rev-vdW-DF2 run on process 2 CdI2(cr) → Cd2I4(g), layered, space group P3m1, Z = 10 per primitive cell (remark: this method missed its lab check on differences between like compounds; this functional's sublimation energies depend on the pseudopotentials) finished: sublimation energy excluding zero-point and thermal contributions = 201.7 kJ/mol, ΔH_sub(298 K) estimated as ΔE_static − 2RT = 196.7 kJ/mol
rev-vdW-DF2 run on solid Pb(C14H23)2 (C14H23 has SMILES CC(C)c1cc(C(C)C)c(C(C)C)[cH-]1), molecular crystal, SG P-1, 1 f.u./primitive cell (remark: this method missed its lab check on differences between like compounds; this functional's sublimation energies depend on the pseudopotentials) finished: sublimation energy excluding zero-point and thermal contributions = 157.0 kJ/mol, enthalpy of sublimation at 298 K = 153.6 kJ/mol, static sublimation energy without molecular relaxation = 163.4 kJ/mol, negative of the intramolecular strain energy in the crystal = -6.5 kJ/mol